Computed values

Task: estimate the DFT-r2SCAN result for MoO3 (Pm-3m) (on the lattice of ReO3) (remark: doubtful: two programs disagree under PBEsol).
Answer: bulk elastic modulus 254 GPa

Task: estimate the DFT-r2SCAN result for indium niobate (P-4m2) (P = 4 GPa) (remark: doubtful).
Answer: conduction-band effective mass 0.72 m_e

Task: estimate the DFT-r2SCAN result for Sr2MgReS6 (Fm-3m) (input cell with Fm-3m symmetry).
Answer: near-Fermi-level density of states (DOS, window half-width ≈ 0.2 eV) 0.604 states/eV per atom

Q: What does DFT-PBE give for Ca3SiO (Imma) (-1% (001) biaxial strain)?
A: The longest Ca bond length in the first coordination shell is 2.370 Å and the strain perpendicular to the (001) plane is 0.516 %.

Task: estimate the r²SCAN+D3(BJ)-ATM result for MgIn2HfO6 (P-3m1).
Answer: conduction-band effective mass 0.33 m_e

Q: What does PET-OMat-S (machine-learned potential) give for Fe3Co2Ni (P-3m1)?
A: The V/N is 11 A^3/atom.

Task: estimate the DFT-r2SCAN result for InAuCuSn (P3m1) (remark: doubtful: it includes the strain energy of another functional's geometry).
Answer: formation enthalpy -0.1 eV per atom

Task: estimate the HSE06@PBE result for ZnSnO2 (P4mm).
Answer: theoretical energy gap 2.2 eV